With PBEsol ΔSCF on r²SCAN+rVV10 geometries, we obtain for an N atom (in C8H24N4Ta; bonded to 2 C and Ta; one of 4 alike) of the adsorbed product of the step O-H* + Ta(NMe2)5 → O-Ta(NMe2)4* + HNMe2 on (010) β-Ga$_2$O$_3$ hydroxylated to 5.8 bridging and 5.8 terminal OH/nm² (surface coverage 0.73 nm⁻²) (remark: its lab check passed, but had no case like this; the product may have lower forms) a binding energy E$_b$ of the nitrogen 1s level with respect to the vacuum level of the surface without adsorbates (calibrated to one measured line) of 402.33 eV.
With r²SCAN+rVV10, we obtain for P on the Si site at the coincidence interface between the (110) face of tetragonal MoSi$_2$ and two graphene layers (1 solute per 0.71 nm², 4:13 surface-cell coincidence, twist 13.9°, graphene strain 2.1% and 1.8%) (remark: not checked against measurements; an idealized interface, with no sites tried inside the graphene) an energy of the solute at its most stable segregation site minus that on a substitutional site in bulk MoSi$_2$ of -0.37 eV.
Calculations on Sn at the P position ($\mathrm{Sn_{P}}$) in cubic GaAl$_3$P$_4$ (P-43m, #215) (atomically ordered alloy) with r2SCAN meta-GGA (remark: this charge state isn't settled) yield a Bader charge on Sn for defect charge state q = +2 of -0.52 e.
Calculations on interstitial Zn ($\mathrm{Zn_{i}}$) in zincblende SiGe (an ordered alloy, charge +1, spin 1/2, about Td symmetry, nucleus: Si with 4 Ge at 2.40 Å, 7.22 Å from the atom with the most spin, mean of 4 alike) with HSE06 hybrid DFT (remark: the isotropic part lacks core polarization) yield a smallest-magnitude principal value of the ²⁹Si hyperfine tensor of -4.84 MHz, a median-magnitude eigenvalue of A(²⁹Si) of -4.85 MHz and a ²⁹Si HF tensor principal value A$_{ii}$ (largest in magnitude) of -4.85 MHz.
Calculations on the HCOOH* → COOH* + H* step on iridium(111) carrying 2.5 preadsorbed N,N'-dimethylacetamidinate (Me-amd) ligands per nm² (1.61 nm² cell, Me-amd: N,N'-dimethylacetamidinate) with rev-vdW-DF2 yield a stretched C-H bond length in the TS geometry (bond breaking) of 1.27 Å, a magnitude of the TS imaginary frequency with the slab atoms held fixed of 213 cm^-1, a Q$_{ads}$^TS (Bader, net) of -0.15 e and a ΔZPE‡ (forward) of -0.08 eV.
Calculations on Ti diffusion along the Σ7 (321)[-111] symmetric tilt grain boundary in fcc Al with r2SCAN meta-GGA (remark: this method missed its lab check; metastable, as the host can rebuild around the defect) yield an E$_m$ of the substitutional Ti–Al vacancy pair along [-111] of 1.25 eV and an E$_m$ of the substitutional Ti–Al vacancy pair along [1-45] of 1.25 eV.
Calculations on B on Mg's site next to F on O's site in MgO (Fm-3m) (charge +1, spin 1/2, about Cs symmetry, nucleus: F with 5 Mg at 2.00 to 2.20 Å, part of the defect, 2.75 Å from the atom with the most spin) with r²SCAN on HSE06 geometries yield a net unpaired spin inside the atomic Voronoi polyhedron of 0.045 electrons.
Calculations on parallel bilayer GaS sliding from the AbbA BccB to the AbbA CaaC configuration (at 1 GPa vertical pressure, sites listed from the bottom up, capitals for anions) with optB86b-vdW (remark: not checked against measurements) yield an energy per unit length of a shear soliton (FK model) of 0.864 eV/nm, a FK-model line energy of a tensile stacking boundary of 1.394 eV/nm and a Frenkel–Kontorova soliton width for a tensile wall of 5.53 nm.
With HSE06 hybrid DFT, we obtain for Mo on In's site next to a vacancy of In in bixbyite In2O3 (Ia-3) (on the In site with 6 O neighbours at a mean 2.19 Å and the In site with 6 O neighbours at a mean 2.19 Å, net spin 1 μB at charge +3 and 0 μB at charge +2) (remark: one charge is never the lowest (negative U); a lower electronic state was found; such barriers missed their lab check, and real ones can be far lower) a height of the crossing point above the initial-state minimum in the configuration coordinate diagram, electron capture at q = +3 of 0.01 eV and a Marcus barrier for conduction-band electron capture by the +3 charge state of 0.01 eV.
With r²SCAN+rVV10//rev-vdW-DF2, we obtain for the reaction CH3OH* → CH3O* + H* on Ru(10-15) precovered with 1.8 PhEt per nm² (1.69 nm² cell, PhEt: ethylbenzene) (remark: the same calculation in rev-vdW-DF2 missed its lab check on clean surfaces' barriers; the clean surface's cell may differ in width) a ΔΔE_TS (covered − clean, each vs. gas phase) of 0.33 eV.
Calculations on a Ga atom (bonded to 5 O; 3.54 Å from the defect) at interstitial H (charge +1; as a hydroxyl; nearest metals Ga at 2.4 Å, Ga at 2.4 Å, Ga at 2.8 Å, Zn at 2.9 Å and Ga at 3.0 Å) in amorphous gallium zinc oxide with an atomic Ga:Zn ratio of 5:1 with r2SCAN meta-GGA (remark: such values missed their lab check; a learned potential made the glass) yield a gallium-71 quadrupolar coupling C_Q of -16.1 MHz and a quadrupolar asymmetry of 0.55.
With LAK on r²SCAN geometries, we obtain for an O atom (bonded to 1 In and 3 Zn at 1.96 to 2.11 Å) in amorphous indium zinc oxide with an atomic In:Zn ratio of 1:5 (defect-free, melt-quenched sample 3) (remark: such values missed their lab check; a learned potential made the glass) a ¹⁷O QCC (C_Q) of -2.52 MHz.
Calculations on the gas-phase ligand-exchange reaction Al(C$_2$H$_5$)(CH$_3$)$_2$ + Zn(C$_2$H$_5$)$_2$ → Al(C$_2$H$_5$)$_2$(CH$_3$) + Zn(C$_2$H$_5$)(CH$_3$) with PW6B95-D3(BJ)//ωB97X-D3(BJ) (remark: not checked against measurements) yield a heat of reaction ΔH at 298 K of -2.5 kJ/mol.
Calculations on an Au atom dissolved interstitially in amorphous SiO$_2$ (mean of per-cell minimum-energy sites) with r²SCAN+rVV10 on r²SCAN geometries (remark: not checked against measurements; a learned potential made the glass) yield a (1+/0) level relative to the valence band maximum of 3.26 eV and an acceptor ionization energy (0/1-) of 3.88 eV.
Calculations on SiH$_2$I$_2$ on GaN(0001) with 75% of top Ga sites capped by OH and 25% by H$_2$O (undissociated, 0.95 molecules/nm²) with rev-vdW-DF2//r²SCAN+rVV10 (remark: not checked against measurements; the slab has an unscreened polarization field; the surface is metastable, as it has a lower form; at best metastable, as a reacted form is lower in r2SCAN+rVV10; a bond of the surface opens) yield an E$_{slab}$+ads − E$_{slab}$ − E$_{ads}$,free of -0.60 eV.
Calculations on the reactant complex of the gas-phase ligand exchange Ta((CH3)3CN)(N(CH3)2)3 + SiH2Cl2 → TaH((CH3)3CN)(N(CH3)2)2 + SiHCl2N(CH3)2 (singlet state) with PW6B95-D3(BJ)//ωB97X-D3(BJ) (remark: not checked against measurements) yield a ΔH(298 K) relative to separated reactants of -41.6 kJ/mol.
With r²SCAN with semicore states, we obtain for an O atom (bonded to 2 In and 3 Zn at 2.08 to 2.30 Å) in amorphous In-Zn oxide (In:Zn = 2:1) (defect-free, quenched sample 3) (remark: such values missed their lab check; a learned potential made the glass; the sign means little, as η is near 1) a ¹⁷O QCC (C_Q) of 1.85 MHz.
Calculations on GaN (space group P63mc) doped with 1.2×10²¹ cm⁻³ Ti (2.78% of the Ga sublattice) (neutral-dopant supercell, cell held at the pristine r2SCAN lattice, mirror-only site symmetry, spin-orbit coupling omitted) with r2SCAN meta-GGA (remark: not checked against measurements; another form is close in energy, and other methods may prefer it; dopant states pin the Fermi level, so the carrier count is an estimate) yield a band velocity relative to the undoped band's (corrected for the array's band folding, conduction band, at the level that 0.5 electrons per dopant would reach) of 0.96, a spectral weight kept by the unfolded band (conduction band, at the level that 0.5 electrons per dopant would reach) of 94 %, a share of the band on Ti (conduction band, at the level that 0.5 electrons per dopant would reach) of 4.1 % and a share of the band on the replaced atom before doping (conduction band, at the level that 0.5 electrons per dopant would reach) of 1.0 %.
With RPBE//rev-vdW-DF2, we obtain for the elementary step NbF$_5$* → NbF$_4$* + F* on the Si termination of NbSi$_2$(10-12) at 9.8 nm⁻² H precoverage (1.53 nm² surface supercell) (remark: the layer rearranges into a higher form than its reference, and a lower one may exist) an E$_{TS}$ relative to the gas-phase reactant of 1.16 eV.
Calculations on Mo migration by the interstitial mechanism in alpha-quartz GeO2 (P3121) (path: the lowest for long-range travel along one line, charge +2) with HSE06 hybrid DFT (remark: a rival form or path lies close; not checked against measurements) yield a migration volume ΔV$_m$ = ∂E$_m$/∂P of -7.0 Å^3.
Calculations on the reaction Ru(tmm)(CO)3* → Ru(CH2C(CH)CH2)(CO)3* + H* on Al-terminated RuAl(100) precovered with 16.1 H per nm² (1.61 nm² cell, tmm: trimethylenemethane) with optB88-vdW//rev-vdW-DF2 (remark: the same calculation in rev-vdW-DF2 missed its lab check on clean surfaces' barriers; any barrier to entering the layer is left out) yield an E$_{TS}$ relative to the gas-phase reactant of -0.99 eV.
Calculations on zinc blende GaN with Sr on 8.33% of the cation sites and Hf on 8.33% of the cation sites (stress-free, one quasi-random Ga40Sr4Hf4N48 cell) with r2SCAN meta-GGA (remark: not checked against measurements) yield a ΔE relative to wurtzite of 29.3 meV per formula unit.
Calculations on the reaction ZrF$_4$(gas) + 4/3 Si$_3$H$_8$(gas) ⟶ ZrSi$_2$(solid) + 2 SiF$_2$(gas) + 16/3 H$_2$(gas) with optB88-vdW//rev-vdW-DF2 (remark: this method missed its lab check, putting depositions too far uphill) yield an electronic contribution to the reaction energy of 1.93 eV, a reaction free energy at 200 °C with each gas at 1 bar of -0.92 eV, a reaction free energy at 300 °C with each gas at 1 bar of -1.45 eV and a reaction free energy at 400 °C with each gas at 1 bar of -1.98 eV.
Calculations on the Be–Be complex ($\mathrm{Be_{B}}$–$\mathrm{Be_{B}}$) in h-BN (at the measured lattice, charge +1, spin 3/2, about C1 symmetry, nucleus: B with 3 N at 1.43 to 1.45 Å, 1.43 Å from the atom with the most spin) with DD-PBE0 on HSE06 geometries yield a ¹¹B Fermi contact term A$_{iso}$ of -8.87 MHz, a dipolar hyperfine coupling T of ¹¹B (A∥ = a$_{iso}$ + 2T) of 1.39 MHz, a ¹¹B nuclear quadrupole coupling eQV_zz/h of 3.88 MHz and a net unpaired spin inside the atomic Voronoi polyhedron of 0.002 electrons.
Calculations on a C atom (in a molecule with no bond to the surface; bonded to 3 H and C; one of 2 alike) of intact adsorbed iPrOH on OH/H-terminated Si(100)-(2×1) (one of each per dimer, all OH on the same side of the dimer row) (surface coverage 0.85 nm⁻²) with HSE06 ΔSCF on r²SCAN+rVV10 geometries (remark: not checked against measurements; the surface is metastable, as it has a lower form) yield a core-level C 1s binding-energy shift relative to C bonded to 3 H and C in gaseous iPrOH, a mean over 2 such atoms of -1.27 eV.
Calculations on an N vacancy with added Cl near the interface of Si2N2O on Si(001) (0.2 Å into the Si from interface 1) with HISS (remark: one site in one model; not checked against measurements) yield a binding energy with respect to atomic Cl (positive = exothermic binding), q = 0 → 0 of 1.89 eV and a binding energy referenced to a single Cl atom in vacuum (n-type limit with E$_F$ at the Si CBM, positive for exothermic binding) of 1.56 eV.
With RPBE on r²SCAN geometries, we obtain for an Sb atom dissolved interstitially in amorphous Ru$_{37}$Ta$_{37}$N$_{26}$ (relaxed from the largest voids, site-averaged) (remark: the same calculation in r2SCAN missed its lab check; a learned potential made the glass; single hops understate the barrier to diffusion) a single-hop diffusion barrier, easiest hop of 2.76 eV and a saddle-point solution energy of the lowest-barrier hop vs. bulk Sb of 3.74 eV.
With r2SCAN meta-GGA, we obtain for the H–Ga complex ($\mathrm{H_{i}}$–$\mathrm{Ga_{Al}}$) in theta-Al$_2$O$_3$ (charge -1, C1 symmetry, local vibrational mode: the 2nd highest of 3) a H→D isotope shift of the defect's harmonic vibrational frequency of -512.3 cm^-1 and a harmonic isotopic frequency ratio ω_H/ω$_D$ (D substituted for the H atom of the defect) of 1.393.
With r²SCAN on HSE06 geometries, we obtain for the C–Sc complex ($\mathrm{C_{i}}$–$\mathrm{Sc_{Si}}$) in 4H-SiC (4H polytype, quasi-cubic silicon site, -2 charge state, spin-1/2, approximately Cs symmetry) a sum of C atomic spin populations of 0.71 electrons, a sum of Sc atomic spin populations of 0.12 electrons and a sum of Si atomic spin populations of 0.17 electrons.
With DFT (PBEsol), we obtain for the band of the bend of SH bonded to three Zn (the lower in wavenumber of 2 such; one mode per cell) at the reacting site before the step S-H* + HfCl4 → S-HfCl3* + HCl on zinc-blende ZnS(110), with one H2S for each top Zn, a third of them split into SH and H (1.2 nm² cell) a vibrational frequency in the harmonic approximation of 548 cm^-1.
With PBEsol on rescaled r²SCAN geometries, we obtain for a freestanding (10-10) thin film (t = 3 nm) of trigonal Pd$_2$Al$_3$ (P-3m1, #164) (25 atomic planes, both outermost planes Al, [0001] transport at 300 K) (remark: not checked against measurements) a width-normalised ballistic conductance for a chemical potential shift of -0.2 eV of 14.5 G₀/nm, a width-normalised ballistic conductance for a chemical potential shift of -0.1 eV of 13.4 G₀/nm, a width-normalised ballistic conductance for a chemical potential shift of +0.1 eV of 13.4 G₀/nm and a width-normalised ballistic conductance for a chemical potential shift of +0.2 eV of 13.6 G₀/nm.
Calculations on the removal of one surface atom as TiF4(g) on fluorinated anatase TiO2(101), with 5.2 terminal F and 5.2 bridging F per nm², after replacing 5.2 O per nm² by 2 F each (1.16 nm² cell) with HSE06//r²SCAN+rVV10 (remark: not checked against measurements; a rebuilt layer, which a real surface needn't reach; an upper bound) yield an energy required for removal at the least strongly held site found, any ligands being taken from the surface of 2.88 eV.